Q: What does DFT-LDA give for TiGaAl2 (I4/mmm)?
A: The density of electronic states g(E) within roughly 0.2 eV on either side of the Fermi level is 0.386 states/eV per atom and the ⟨v_F⟩ is 5.231 10⁵ m/s.

Q: What does DFT-LDA give for tetragonal Hf2RuNi (P4/mmm)?
A: The density of electronic states g(E) within roughly 0.2 eV on either side of the Fermi level is 0.677 states/eV per atom and the ⟨v_F⟩ is 4.140 10⁵ m/s.

Task: estimate the DFT-LDA result for cubic ZrPt4Sn (F-43m).
Answer: density of electronic states g(E) within roughly 0.2 eV on either side of the Fermi level 0.514 states/eV per atom, G_H 72.72 GPa, Young's modulus (Voigt–Reuss–Hill average) 197.2 GPa, second-order elastic constant C11 287.9 GPa, second-order elastic constant C12 197.2 GPa and second-order elastic constant C44 99.84 GPa

Q: What does TM give for tetragonal CaLa2GeN (P4/mmm) (lattice parameters set to CaLa2SnN values)?
A: The density of electronic states g(E) within roughly 0.2 eV on either side of the Fermi level is 0.470 states/eV per atom.

Task: estimate the HSE06 hybrid DFT result for TaAlCu4 (F-43m).
Answer: density of electronic states g(E) within roughly 0.2 eV on either side of the Fermi level 0.690 states/eV per atom, G_H 46.60 GPa, Young's modulus (Voigt–Reuss–Hill average) 127.0 GPa, second-order elastic constant C11 193.4 GPa, second-order elastic constant C12 135.6 GPa and second-order elastic constant C44 64.17 GPa

Task: estimate the HSE06 hybrid DFT result for hexagonal Pd5In (P-6m2).
Answer: density of electronic states g(E) within roughly 0.2 eV on either side of the Fermi level 0.830 states/eV per atom

Task: estimate the MS-PBEl result for trigonal ordered In0.5Ga0.5Sb0.75As0.25 (P3m1) ((0001) in-plane biaxial strain of +3%, no out-of-plane cell relaxation).
Answer: density of electronic states g(E) within roughly 0.2 eV on either side of the Fermi level 0.090 states/eV per atom and mean biaxial stress (tension positive) 2.817 GPa

Task: estimate the HSE06 hybrid DFT result for tetragonal Mg2TaIn (P4/mmm).
Answer: density of electronic states g(E) within roughly 0.2 eV on either side of the Fermi level 0.269 states/eV per atom, ⟨v_F⟩ 6.041 10⁵ m/s, G_H 60.22 GPa, Young's modulus (Voigt–Reuss–Hill average) 147.2 GPa, second-order elastic constant C11 157.6 GPa and second-order elastic constant C12 71.14 GPa

Q: What does HSE06 hybrid DFT give for monoclinic Ru2RhCo (P2/m) (remark: doubtful: the average over energy may be far from the value at the Fermi level itself, and can even change the other way)?
A: The density of electronic states g(E) within roughly 0.2 eV on either side of the Fermi level is 0.762 states/eV per atom.

Task: estimate the rVV10+SOC result for hexagonal MoPtS2Se2 (P-6m2).
Answer: density of electronic states g(E) within roughly 0.2 eV on either side of the Fermi level 0.544 states/eV per atom

Task: estimate the r²SCAN+rVV10 result for rhombohedral Sc2InS (R-3m).
Answer: density of electronic states g(E) within roughly 0.2 eV on either side of the Fermi level 0.472 states/eV per atom and ⟨v_F⟩ 4.434 10⁵ m/s

Q: What does HISS give for orthorhombic ordered LaAl1.5Ga0.5 (Pmm2) (remark: doubtful)?
A: The density of electronic states g(E) within roughly 0.2 eV on either side of the Fermi level is 0.454 states/eV per atom.